Simulation summary

Q: What does r2SCAN meta-GGA give for interstitial Zn at the Ga core of the 30° Shockley partial in GaSb (#216) (Burgers vector 1/6⟨112⟩, line along ⟨110⟩, glide plane (111), core structure: glide set, with its core atoms paired along the line, one defect per 17.3 Å of line)?
A: The distance from Zn to its nearest atom (at the core, charge 0) is 2.61 Å, the Löwdin charge of Zn (at the core, charge 0) is 1.17 e, the distance of its best site from the core's centre (charge 0) is 3.5 Å and the excess Voronoi volume of its best site in the clean core (charge 0) is 3.2 %.

Task: estimate the r2SCAN meta-GGA result for Zn on Al's site at the Al core of the 30° Shockley partial in AlP (#216) (Burgers vector 1/6⟨112⟩, line along ⟨110⟩, glide plane (111), core structure: glide set, with its core atoms paired along the line, one defect per 15.5 Å of line).
Answer: distance from Zn to its nearest atom (in the bulk, charge -1) 2.37 Å and Löwdin charge of Zn (in the bulk, charge -1) 1.29 e

Task: estimate the GGA-PBEsol result for Zn on Ag's site at the 1/2⟨110⟩ edge dislocation in Ag (#225) (Burgers vector 1/2⟨110⟩, line along ⟨112⟩, glide plane (111), one defect per 9.9 Å of line).
Answer: distance from Zn to its nearest atom (at the core) 2.67 Å, Löwdin charge of Zn (at the core) 0.74 e, distance of its best site from the core's centre 5.5 Å and excess Voronoi volume of its best site in the clean core -2.0 %